First-principles data

Sr2NH in P-3m1, no. 164 by HSE → theoretical band gap 2.6 eV